DFT-r2SCAN run on Zn at the bcc Mo Σ11 (332)[1-10] symmetric tilt boundary, substitutional at the most compressed Mo site, one solute per 0.93 nm² (remark: this method missed its lab check) finished: impurity segregation energy with respect to the substitutional position in bulk Mo (negative = attractive) = 0.27 eV